intermetallic YCd2In (P4/mmm, No. 123) | r²SCAN | E_form -0.40 eV atom⁻¹
intermetallic Na2Sr2Hg (I4/mmm, No. 139) | PBEsol | E_form -0.25 eV atom⁻¹
baddeleyite (ZrO2) | r2SCAN+rVV10 | E_form -3.80 eV atom⁻¹; vs lab value: formation enthalpy = -263.1 kcal/mol, or -3.803 eV/atom (monoclinic, 298 K)
Hf2Al3 (Fdd2) | r²SCAN | total magnetic moment per atom 0.00 Bohr magnetons per atom
intermetallic Zr5Tl3Sn (P6_3/mcm, No. 193) | r²SCAN | cell volume per atom 22.8 Å3/atom
calcium yttrium arsenide (Ca2YAs2) (R-3m, No. 166) | phonons alone in r2SCAN, at 300 K | electron MFP at 300 K from r²SCAN 12.2 nm
KIO3 (Cm, No. 8) | r2SCAN+rVV10 | crystal density 4.15 g/cm³ | E_hull (compound itself excluded from the hull) -99 meV per atom | cohesive energy (E_coh) 3.23 eV atom⁻¹; vs lab value: KIO3 (monoclinic): density = 3.93 g/cm³ (305 K)
lithium magnesium vanadium oxide (LiMgVO4) (Cmcm, No. 63), temperature: 300 | Boltzmann equation in r2SCAN | κl,avg (300 K, phonon BTE, r2SCAN) 8.37 W/m·K | lattice thermal conductivity along the least conductive direction at 300 K (r2SCAN) 8.01 W/m·K | lattice thermal conductivity anisotropy κ_max/κ_min at 300 K (r2SCAN) 1.1 | mean phonon Γ/ω (r2SCAN, 300 K) 3.4 % | coherence fraction κC/(κP + κC) at 300 K from r2SCAN BTE calculations 6 %